Calculated properties

## C₂H₂* → 2 CH* on Al/Ni-terminated NiAl(110)
RPBE//rev-vdW-DF2 results
activation energy from the adsorbed reactant: 1.54 eV
transition-state energy referenced to the vapor-phase reactant: 0.07 eV